{"formula": "Ba3As2N", "sg": "P-62m, #189", "xc": "rMS-RPBEl", "V/N [Å³/atom]": 32}
{"formula": "SnPAs2", "sg": "R3m, #160", "xc": "rVV10", "V/N [Å³/atom]": 24}